With r2SCAN0, we obtain for MoHfO<sub>4</sub> (P2/c, No. 13) a formation energy per atom of -2.91 eV/atom.

Calculations on Ag4HgGe2S7 (Cc) with r2SCAN meta-GGA yield a density of 5.24 g/cc, an energy above the convex hull of competing phases of 3 meV/atom and a cohesive energy of 3.17 eV/atom. Experiment gives Ag4HgGe2S7 (Cc) a density of 5.321 g/cm³ (monoclinic, calculated from X-ray cell).

With HSE06 hybrid DFT, we obtain for trirutile-type lithium hexafluoromolybdate(IV) a theoretical minimum vertical gap between the valence and conduction bands of 2.15 eV.

With the bands' velocities (r2SCAN, with PBEsol's spin-orbit correction), we obtain for hafnium tritelluride (HfTe<sub>3</sub>) (P2<sub>1</sub>/m, No. 11) a plasma frequency (r2SCAN, with any SOC correction) of 3.02 eV.

With r2SCAN meta-GGA, we obtain for scandium monosulfide (ScS) (P6<sub>3</sub>/mmc, No. 194) a net spin moment of 0.00 μ_B/atom.

With Boltzmann equation in r2SCAN+rVV10, we obtain for ScTlS<sub>2</sub> (P6<sub>3</sub>/mmc, No. 194) a r2SCAN BTE coherent share of κ<sub>lat</sub> at 300 K of 4.17 %, a mean phonon Γ/ω at 300 K (r2SCAN BTE) of 2.64 % and a r²SCAN+rVV10 κ<sub>l</sub>,avg at T = 300 K of 3.02 W/m-K.

With r2SCAN meta-GGA, we obtain for Sn<sub>4</sub>Ac<sub>2</sub>Ca<sub>3</sub> (P2<sub>1</sub>/c, No. 14) a net spin moment of 0.00 μ_B/atom.

Calculations on Mo3P (I-42m) with r2SCAN meta-GGA yield a formation energy per atom of -0.36 eV/atom.

With G0W0@r2SCAN, we obtain for CrB-type niobium monoboride a hot-electron lifetime at 2 eV (G0W0) of 13.4 fs, a mean free path for inelastic scattering of 2 eV electrons at the G0W0 level of 8.9 nm, a mean free path for inelastic scattering of 5 eV electrons at the G0W0 level of 1.5 nm, an inelastic lifetime τ of 2 eV holes in the G0W0 approximation of 15.2 fs and a hole IMFP at 2 eV (G0W0) of 5.4 nm.

With r2SCAN+U, with HSE06's ε∞, we obtain for TiCrSbO<sub>6</sub> (P4<sub>2</sub>nm, No. 102) a static dielectric constant of 18.3.

Calculations on double perovskite NbScSr<sub>2</sub>O<sub>6</sub> (P2<sub>1</sub>/c, No. 14) with HSE06 hybrid DFT yield a theoretical energy band gap of 4.58 eV.

Calculations on a (100) slab of ordered Mg<sub>0.8</sub>Cd<sub>0.2</sub>Se (Cmc2<sub>1</sub>, No. 36) with r2SCAN meta-GGA yield a surface energy of 0.44 J/m^2.